initially bare Si(111), with adatoms and rest atoms (2×2), then modified (added H: 15.6 per nm²), recoil ejection of SiH3 from the surface, one run with SiH3 recoiling as a unit at an initial 3.928 eV along the outward normal, bound to the surface by 1 Si–Si bond, its Si starting 0.73 Å below the uppermost atom, 1.54 nm² supercell at 0 K by r2SCAN molecular dynamics -> mag. moment on the SiH3 (atomic spheres, 12.38 fs) 0.00 μ_B, mag. moment on the SiH3 (atomic spheres, 22.9 fs) 0.00 μ_B, mag. moment on the SiH3 (atomic spheres, 38.3 fs) 0.00 μ_B, mag. moment on the SiH3 (atomic spheres, 60.3 fs) 0.22 μ_B, mag. moment on the SiH3 (atomic spheres, 93.3 fs) 0.28 μ_B